amorphous phase of In-Ga-Zn-O with 2:2:1 cation stoichiometry, O atom (bonded to 1 In and 2 Ga; 2.72 Å from the defect) at interstitial H (charge -1; as H on metal; nearest metals Zn at 1.7 Å, Ga at 1.7 Å, Ga at 3.1 Å, Ga at 3.4 Å and Zn at 3.5 Å); r2SCAN (remark: not checked against measurements; a learned potential made the glass; usually not the lowest form at this charge; without the cell's charged background, about 0.2 eV higher per unit of positive charge; with the core hole its sign may differ); initial-state O 1s core-level binding energy shift relative to the O average in the defect-free film 0.34 eV; O 1s binding energy shift in the initial-state approximation, relative to the same atom without the defect -0.12 eV
amorphous porous organosilicate (SiCOH) with a 2:3 molar ratio of methyl groups to silicon (Si₂₇C₁₈O₄₅H₅₄ structural model), reaction Si-O + HBr → Si-Br + H-O of one molecule with one Si-O bond, at one 1.63 Å bond picked for a low product, with the attacked Si bonded to 3 O and 1 C, and the leaving O to 2 Si at an angle of 151° to the bond, at the transition state; r²SCAN+rVV10 (remark: the glass is a bond-switching model); distance of the departing oxygen atom from the attacked silicon atom 1.92 angstrom; distance of the molecule's bromine atom from the attacked silicon atom 2.55 angstrom; distance d(Br–H) between the molecule's Br and the H being transferred 2.18 angstrom; O(leaving)–H(transferred) distance 0.99 angstrom